DFT results

According to PBEsol, Ta2CoNiSi2 (R-3m) (remark: without LO-TO splitting) has a highest Γ-point phonon frequency of 341 cm⁻¹.

According to PET-MAD-S 1.6+D3(BJ) (machine-learned potential), C14H8N2 (P21) (at 3 GPa) (remark: without LO-TO splitting) has a highest Γ-point phonon frequency of 3267 cm⁻¹.

According to PET-OMat-S (machine-learned potential), Cr5Fe (Cmmm) (remark: without LO-TO splitting) has a highest Γ-point phonon frequency of 307 cm⁻¹.

At the SevenNet-0 (machine-learned potential) level, ZrW2HfC4 (C2/m) (remark: without LO-TO splitting) shows a highest Γ-point phonon frequency of 612 cm⁻¹.

At the r²SCAN level, β-manganese pyrovanadate (-1.6% biaxial strain in the (001) plane) (remark: without LO-TO splitting) shows a highest Γ-point phonon frequency of 815 cm⁻¹.

According to LDA, Zn2InAs2 (I4/mmm) (remark: without LO-TO splitting) has a highest Γ-point phonon frequency of 201 cm⁻¹.

At the SevenNet-l3i5 (machine-learned potential) level, Eu2H3I (P-3m1) (remark: without LO-TO splitting) shows a highest Γ-point phonon frequency of 977 cm⁻¹.

At the PBEsol level, CdSnO3 (cadmium metastannate) (R32) (remark: without LO-TO splitting) shows a highest Γ-point phonon frequency of 612 cm⁻¹.

According to PET-MAD-S 1.6 (machine-learned potential), RbMg2Zn2Bi3 (R-3m) (remark: without LO-TO splitting) has a highest Γ-point phonon frequency of 295 cm⁻¹.

At the PET-OMat-S (machine-learned potential) level, Hf2Co2Pt (P4/mbm) (remark: without LO-TO splitting) shows a highest Γ-point phonon frequency of 260 cm⁻¹.

According to MACE-MPA-0+D3(BJ) (machine-learned potential), Mg2AgAlSe4 (I-42m) (remark: without LO-TO splitting) has a highest Γ-point phonon frequency of 348 cm⁻¹.

At the optPBE-vdW level, TiAl8 (I4/mmm) (remark: without LO-TO splitting) shows a highest Γ-point phonon frequency of 279 cm⁻¹.

At the PBEsol level, LaRuCoSi2 (I-4m2) (remark: without LO-TO splitting) shows a highest Γ-point phonon frequency of 425 cm⁻¹.

At the MACE-MPA-0 (machine-learned potential) level, Sn2HfGe3Se12 (P1) (remark: without LO-TO splitting) shows a highest Γ-point phonon frequency of 263 cm⁻¹.

According to PBEsol, Hf8Ru3Pt (P4/mmm) (remark: without LO-TO splitting) has a highest Γ-point phonon frequency of 182 cm⁻¹.

At the PBEsol level, UIrGa5 (P4/mmm) (+1% uniaxial strain along [100]) (remark: without LO-TO splitting) shows a highest Γ-point phonon frequency of 249 cm⁻¹.

At the PET-OMat-S (machine-learned potential) level, Nb4Ga4BiSb3 (I4mm) (remark: without LO-TO splitting) shows a highest Γ-point phonon frequency of 219 cm⁻¹.

At the PET-OMat-S (machine-learned potential) level, TiNb3C4 (Pmm2) (remark: without LO-TO splitting) shows a highest Γ-point phonon frequency of 580 cm⁻¹.

At the SevenNet-l3i5 (machine-learned potential) level, Ac2SeTeF2 (P-3m1) (remark: without LO-TO splitting) shows a highest Γ-point phonon frequency of 198 cm⁻¹.

At the PET-OMat-S (machine-learned potential) level, CaCu3InS4 (Ama2) (remark: without LO-TO splitting) shows a highest Γ-point phonon frequency of 349 cm⁻¹.

According to PET-OMAD-S (machine-learned potential), Sr2Se3 (P-1) (remark: without LO-TO splitting) has a highest Γ-point phonon frequency of 164 cm⁻¹.

At the PET-OMat-S (machine-learned potential) level, Cd3PbSe2Te2 (Fmm2) (remark: without LO-TO splitting) shows a highest Γ-point phonon frequency of 164 cm⁻¹.

At the PBEsol level, Ba2CdSe2F2 (P-4m2) (remark: without LO-TO splitting) shows a highest Γ-point phonon frequency of 278 cm⁻¹.

At the LDA level, HgPbTe2 (P-4m2) (remark: without LO-TO splitting) shows a highest Γ-point phonon frequency of 139 cm⁻¹.